{"compound": "C11b MoSi2(110) / about 5 Å of melt-quenched TaN / C11b MoSi2(110) junction", "system": "the lowest in energy of 3 small samples, listed from the bottom up, close-packed rows parallel", "method": "r2SCAN", "remark": "a learned potential made the glass", "areal net Bader charge density of the lower MoSi2 slab [e/nm²]": -2.6, "Bader charge transfer per unit area, TaN (positive when the TaN donates electrons) [e/nm²]": 2.7, "net areal Bader charge of the upper MoSi2 layer [e/nm²]": -0.1}